Q: What does r2SCAN meta-GGA give for trisilicon tetranitride (Si3N4) in P31c, trigonal (α-Si3N4-type structure, pulled along [2-1-10], all other stress components zero)?
A: The Cauchy stress at 1% tensile strain is 3.65 GPa, the Cauchy stress at 2.5% tensile strain is 9.12 GPa, the Cauchy stress at 5% tensile strain is 17.9 GPa, the Cauchy stress at 7.5% tensile strain is 26.4 GPa, the Cauchy stress at 10% tensile strain is 34.2 GPa and the Cauchy stress at 12.5% tensile strain is 41.3 GPa.

Task: estimate the r2SCAN+rVV10 on rescaled r2SCAN geometries result for the Ar–vacancy complex in iridium (Ir) in Fm-3m, cubic (remark: not checked against measurements; the small cell strains the interstitial, raising its energy).
Answer: log₁₀(N_vac/N_host) for a trapped Ar fraction of 0.5 at T = 100 °C -122.9, log₁₀(N_vac/N_host) for a trapped Ar fraction of 0.5 at T = 400 °C -68.4 and log₁₀(N_vac/N_host) for a trapped Ar fraction of 0.5 at T = 800 °C -43.2